When the bound H–vacancy pair, with the vacancy on the Co site, in cubic CoSi2 (cobalt disilicide) (space group Fm-3m, No. 225) (H adjacent to 2 Si) is calculated with r2SCAN meta-GGA, the d_min(H-Si) is 1.70 Å and the distance from H to the nearest ideal Co lattice site (vacant) is 0.91 Å.